PET-MAD-S 1.6 (machine-learned potential) predicts that Ti2ZnIn (P4/mmm) has a Hill shear modulus of 53.75 GPa, a Young's modulus (Voigt–Reuss–Hill average) of 136.7 GPa, a C11 of 146.8 GPa, a C12 of 57.56 GPa, a C13 of 85.58 GPa and a C33 of 157.1 GPa.

PBEsol gives Ga2SiSe (I-42d) a Debye temperature Θ<sub>D</sub> from the average sound velocity of 323.6 K.

PBEsol predicts that Ti6Al2C (P-62m) has a bulk resistivity at room temperature of 53 micro-ohm cm.

PBEsol+U gives AgCuGa<sub>2</sub>O<sub>4</sub> (P-6m2) (at 4.5 GPa) a calculated smallest direct gap of 2.200 eV.

PET-OMat-S (machine-learned potential) gives Nb8Ag (I4/mmm) a bulk modulus B of 163 GPa.

r2SCAN gives InGa<sub>5</sub>BAs<sub>7</sub> (R3m) (under uniaxial strain of -3% in the [0001] direction) a lowest optical phonon frequency at Γ (imaginary shown as negative) of 33.88 cm^-1.

WC gives Ni<sub>2</sub>In<sub>3</sub> (P-3m1) (biaxially strained by +2% in the (11-20) plane) a density of states within about 0.2 eV of the Fermi energy of 0.339 states/eV per atom.

r2SCAN gives ordered Hf<sub>0.5</sub>Zr<sub>0.5</sub>SnTe<sub>4</sub> (I-4m2) an enthalpy of formation of -0.4 eV atom⁻¹.

PBEsol gives Nb2Ru (P-3m1) a V/N of 16 A^3/atom.

LDA gives Cd<sub>7</sub>S<sub>5</sub>SeTe (R3m) a density of states within about 0.4 eV of the Fermi energy of 0.157 states/eV per atom.

HSE06 gives CaRu<sub>2</sub>GeAs (I4mm) (ε<sub>biax</sub> = +1% in the (100) plane, all other strains zero) (remark: without LO-TO splitting) an ω<sub>max</sub>(Γ) of 288 cm^-1.

PET-MAD-S 1.6 (machine-learned potential) gives ZnSiN2 (I-42d) (+1% biaxial strain in the (110) plane) a V/N of 10 A^3/atom.